Task: estimate the r2SCAN ΔSCF on r2SCAN+rVV10 geometries result for an F atom (in F5Mo; bonded to Mo, and to Zn of the surface; F-Mo 2.09 Å, F-surface Zn 1.91 Å) of reacted MoF6 (split into F5MoO (with O from the slab, on Zn) and F (on Zn)) on fluorinated wurtzite ZnO(10-10) with 11.9 F per nm² (areal coverage of 0.75 per square nanometer) (remark: not checked against measurements; the surface is metastable, as it has a lower form; other products may be lower).
Answer: core-level F 1s binding-energy shift (relative to F bonded to Mo in gaseous MoF6) -1.72 eV, initial-state part of the F 1s shift (relative to F bonded to Mo in gaseous MoF6) -1.15 eV and final-state (screening) part of the F 1s shift (relative to F bonded to Mo in gaseous MoF6) -0.57 eV

Q: What does r2SCAN+rVV10 give for an N atom (in C2H6N; bonded to 2 C, and to Si of the surface) of reacted Sn(NMe2)4 (split into C6H18FN3Sn (with F from the slab, with no bond to the surface) and C2H6N (on Si)) on fluorine-passivated Si(100)-2×1 surface with a single F on every dimer atom (areal coverage of 0.85 per square nanometer) (remark: other products may be lower)?
A: The shortest bond length N-C is 1.45 Å, the longest bond length N-C is 1.46 Å, the bond length N-Si (to the surface) is 1.72 Å and the height above the adsorbate-free surface's top heavy atom is 0.2 Å.

Task: estimate the transition-state theory on rev-vdW-DF2 with r2SCAN+rVV10's prefactor result for Pt on 1L 1T-PtS2 (one adsorbed atom) (remark: the same calculation in r2SCAN+rVV10 missed its lab check on barriers; only a scale, as the barrier is under 3 kT).
Answer: rate per path of hopping in the easiest direction (400 °C) 1.8e+11 s⁻¹

Q: What does CCSD(T)//ωB97X-D3(BJ) give for the gas-phase dissociative ionization e⁻ + Y(SMe)3 → Y(SMe)2 + SMe⁺ (rearranged) + 2 e⁻ (remark: not checked against measurements)?
A: The thermochemical threshold energy at 0 K is 11.75 eV.